Calculations on the HfCl4 + In(CH3)3 → Hf(CH3)Cl3 + In(CH3)2Cl TS (ligand exchange, gas phase) (reaction step 2 of 2 on the singlet potential energy surface) with ωB97X-D3(BJ) yield a d(In–Cl) for the bond formed by the reaction of 2.47 Å and a Mayer bond order (MBO) of the In–Cl bond created during the reaction of 0.59. With ωB97X-D3(BJ), we obtain for the reactant complex of the gas-phase protolysis InCl3 + (CH3)2NNH2 → In(CH3N(CH3)NH)Cl2 + HCl (singlet) a d(In–Cl) for the bond broken by the reaction of 2.33 Å, a Mayer bond order of the In–Cl bond broken in the reaction of 0.95, a d(H–N) for the bond broken by the reaction of 1.02 Å, a Mayer bond order of the H–N bond broken in the reaction of 0.96, a d(In–N) for the bond formed by the reaction of 2.24 Å and a Mayer bond order (MBO) of the In–N bond created during the reaction of 0.47.